Simulation summary

strontium oxide (SrO) (space group Fm3̄m), on the lattice of BaO | rigid-ion Morse (force field) | Hill shear modulus: 23.54 GPa | VRH Young's modulus: 52.19 GPa | C11: 45.24 GPa | C12: 10.72 GPa | C44: 28.98 GPa [experiment: unstrained SrO (cubic, Fm-3m): Young's modulus 143 GPa (293 K, polycrystal average from single-crystal data); unstrained SrO (rock salt, Fm-3m): shear modulus 58.69 GPa (single crystal, 298 K, Hill average from single-crystal constants, ultrasonic pulse)]